Calculated properties

According to DFT (PBEsol), IrMo2RuSi8 [#65] has a formation energy of -0.30 eV/atom.
Experimentally, bulk NbS2 (2H, P63/mmc) has a band gap of 0 eV (a metal, no gap). According to optB88-vdW, a sheet of 1T-NbS2 [P-3m1] (2 layers) has a theoretical band gap of 0.00 eV.
According to MACE-MPA-0 (machine-learned potential), neutral interstitial xenon in Zn2Cd3BeS6 [#156] (36-atom cell, from the pure elements) has a formation energy of 3.54 eV.
At the DFT (PBEsol) level, a neutral W vacancy in W2MoN3 [P-6m2] (24-atom cell) shows a density of states within about 0.4 eV of the Fermi level of 0.442 states/eV per atom.